DFT results

We ran DFT-r2SCAN on orthorhombic TbPtC2 (Amm2) and found that its formation energy is -0.42 eV/atom.
We ran r2SCAN0 on tetragonal KAlSiO4 (I-4) (-0.5% isotropic strain within the (001) plane) and found that its onset of strong absorption (10 per μm) is 9.233 eV, its reflectance at 589 nm is 3.473 %, its refractive index at 589 nm is 1.458, its extinction coefficient at 589 nm is 0.000, its refractive index at 193 nm is 1.541 and its extinction coefficient at 193 nm is 0.000. When unstrained KAlSiO4 (kaliophilite) is measured, the refractive index is 1.532 (at 589 nm).
When pyrochlore La2Sn2O7 is calculated with revTPSS, the volume is 14.1 Å³/atom.
We ran HSE06+D3(BJ) on monoclinic NbHf2Te3SSe2 (Cm) and found that its density of states within about 0.2 eV of the Fermi level is 0.301 states/eV per atom.
When monoclinic Hf2Ta3Bi4 (Cm) is calculated with DFT-PBEsol, the volume is 22.8 Å³/atom.
We ran DFT-r2SCAN on Ti6Tl2O (Fm-3m) and found that its formation energy is -0.68 eV/atom.
We ran DFT-PBEsol on MgZn3Se4 (P3m1) and found that its elastic Debye temperature is 258.7 K.
We ran DFT-HSE06 on Co6LiZnGa4 (I4/mmm) (+1% biaxial strain in the (100) plane, other dimensions held) and found that its theoretical band gap is 0.00 eV.
When tetragonal Hf5Te4 (I4/m) is calculated with vdW-DF2, the formation energy is -0.42 eV/atom.
When rhombohedral Mg2AsBiO6 (R3) is calculated with MACE-MPA-0 (machine-learned potential), the lowest optical phonon at the zone centre (negative if imaginary) is 117.8 cm⁻¹.
We ran MACE-MPA-0 (machine-learned potential) on orthorhombic Pb3ZrTiRuO9 (Amm2) (-1.2% isotropic strain within the (100) plane) and found that its energy relative to the unstrained cell is 2.232 meV/atom and its mean in-plane stress, positive in tension is -2.267 GPa.
When monoclinic C4H4I2CdN2 (C2/c) is calculated with rVV10, the formation energy is -0.20 eV/atom.
When tetragonal ScTiFe2C (P4/mmm) is calculated with DFT (LDA) (remark: without LO-TO splitting), the highest zone-center phonon frequency is 757 cm-1.
When tetragonal CsRbH2Cl4 (I422) (at 1.5 GPa) is calculated with DFT-HSE06, the change in volume is -9.402 %.
We ran PET-OMat-S+D3(BJ) (machine-learned potential) on rhombohedral Ti3PtS8 (R-3m) and found that its shear modulus (Hill average) is 12.03 GPa, its Young's modulus (Hill average) is 32.25 GPa, its elastic constant C11 is 108.6 GPa, its elastic constant C12 is 27.41 GPa, its elastic constant C13 is 11.80 GPa and its elastic constant C33 is 34.42 GPa.
When monoclinic C4H8N12S6 (P21/c) is calculated with rVV10, the formation energy is 0.19 eV/atom.
We ran DFT-PBEsol on monoclinic Ga2Sc3N5 (C2/m) (+2% isotropic strain within the (010) plane) and found that its hole mass (harmonic mean over directions) is 0.477 m_e, its energy relative to the unstrained cell is 9.686 meV/atom and its mean in-plane stress, positive in tension is 7.310 GPa.
When monoclinic Fe5Ni2 (C2/m) is calculated with TM, the net magnetic moment is 2.03 μB/atom.
When Cu4Cd2SiGeS8 (Amm2) is calculated with DFT (LDA), the mean electron effective mass is 0.15 m_e.
When rhombohedral Nb2RuCo3 (R-3m) is calculated with WC, the density of states within about 0.2 eV of the Fermi level is 1.522 states/eV per atom.
When tetragonal Fe4CoPd2Ni (P4/mmm) is calculated with DFT-PBEsol, the density of states within about 0.2 eV of the Fermi level is 0.850 states/eV per atom, the spin polarisation near the Fermi level is -58.36 %, the largest spin moment on one atom is 2.690 μB, the magnetocrystalline anisotropy (positive for an easy axis) is 0.034 meV/atom, the magnetocrystalline anisotropy per volume (positive for an easy axis) is 0.448 MJ/m³ and the orbital moment of the most magnetic element is 0.057 μB.
We ran DFT-PBEsol on orthorhombic Mn3Co (Immm) and found that its net magnetic moment is 1.27 μB/atom.
We ran PET-OMAD-S (machine-learned potential) on rhombohedral IrCu5Al (R3m) and found that its formation energy is 0.01 eV/atom.
When cubic Pb2AlNbO6 (Fm-3m) (-1.2% [110] uniaxial strain) is calculated with optB88-vdW, the hole mass (harmonic mean over directions) is 0.429 m_e.